Computed values

r2SCAN predicts that CaCu2Sb2 [I4/mmm] has a λ at the reflectance dip of 720 nm and a dip reflectivity R_dip of 42 %.
r2SCAN gives tetragonal In2PtNiBa [P4/nmm] an In 5s electron count per atom (filled states) of 1.4, a mean energy of the filled indium 5s states measured from the Fermi level of -5.61 eV, an In 5p electron count per atom (filled states) of 2.3 and a mean energy of the filled indium 5p states measured from the Fermi level of -2.70 eV.